Simulation summary

Compound  Space group  Method  Remark  Formation energy [eV/atom]
tetragonal Cs4Na4PoTe3  I4mm, #107  DFT-PBEsol  -  -0.99
cubic La6Al2CO  Fm-3m, #225  AM05  doubtful: it includes the strain energy of another functional's geometry  -0.80
LaAu2AgAl2  P-3m1  r²SCAN+SOC  doubtful: it includes the strain energy of another functional's geometry  -0.65
tetragonal Na2InGaTe4  I-42m, #121  r²SCAN+D3(BJ)-ATM+SOC  -  -0.67
Sr4ZnCd  Cmmm  DFT-r2SCAN  -  -0.18
rhombohedral Cd2Zn5S7  R3m, #160  vdW-DF  -  -0.93
tetragonal CaAlNbIr2  I-4m2, #119  DFT-HSE06  doubtful: it includes the strain energy of another functional's geometry  -0.70
cubic TiIrCoAl  F-43m, #216  DFT-r2SCAN  -  -0.91
tetragonal Zr3MoRu2  P4/mmm, #123  DFT-r2SCAN  -  -0.46
cubic ZnTiF6 (zinc fluorotitanate)  Fm-3m, #225  DFT-HSE06  -  -3.21
tetragonal In5P3Sb2  I-4m2, #119  SCAN  -  -0.22
Al4PAs2Sb  I-4  DFT-PBEsol  -  -0.37